Computed values

DFT-PBEsol run on Co2Ag3Cu in P2/m finished: mean density of states in a window of roughly ±0.2 eV centred on EF = 0.919 states/eV per atom, spin polarization near the Fermi level = -67.17 %, largest on-site spin moment = 1.720 μ_B
DFT-PBE run on trigonal Sc3C2I in P-3m1 (remark: without LO-TO splitting) finished: highest phonon wavenumber at q = 0 (without LO–TO splitting) = 564 cm-1
DFT-PBEsol run on cubic Pt2ZnSn in F-43m, 4 GPa finished: unit-cell edge length a = 6.340 Å, crystallographic density Dx = 14.97 g/cm³, average nearest-neighbor distance = 2.745 Å, minimum first-shell distance around Sn = 2.745 Å, longest Sn bond length in the first coordination shell = 2.745 Å, volumetric strain = -2.295 %
EAM (force field) run on cubic Mg2PtPd in Fm-3m finished: volume = 17.8 Å³ per atom